Computed values

Experiment gives CaLa2S4 (Th3P4 type, I-43d) a density of 4.48 g/cm³ (direct density measurement). When the calcium lanthanum sulfide CaLa2S4 (space group I-42d, tetragonal) is calculated with GGA-PBEsol, the lattice parameter a is 8.547 Å, the unit-cell parameter c is 8.593 Å, the D_calc is 4.720 g cm⁻³, the average nearest-neighbor distance is 2.867 Å, the minimum first-shell distance around La is 2.877 Å and the longest center-to-vertex distance in the La coordination polyhedron is 3.088 Å. We ran HSE06@PBE on K2AgSbCl6 (space group Fm-3m) and found that its calculated smallest direct gap is 3.339 eV. We ran GGA-PBE on Ca2HfZrO6 (space group P4/mmm) and found that its effective mass of electrons is 0.53 m_0. When Hf2CN (space group C2/m, monoclinic) (P-3m1-ordered) is calculated with GGA-PBE, the density of electronic states g(E) within roughly 0.4 eV on either side of the Fermi level is 0.297 states/eV per atom and the E − E(C2/m ordering) is 2.099 meV atom⁻¹. We ran HSE06@PBE on GeSi3O8 (space group P-4m2, tetragonal) (at p = 6 GPa) and found that its calculated Eg is 6.9 eV. We ran MACE-MPA-0 (machine-learned potential) on IrCu5Al6 (space group Pmmm) and found that its formation energy from the elements is -0.3 eV per atom. We ran rVV10 on Ge2Sc2Te5 (space group P-3m1) and found that its softest optical mode frequency at q = 0 (negative if unstable) is -28.85 cm-1. We ran GGA-PBE on PdPb4 (space group Ccce) (-0.5% uniaxial strain along [010]) (remark: doubtful) and found that its density of electronic states g(E) within roughly 0.2 eV on either side of the Fermi level is 0.477 states/eV per atom.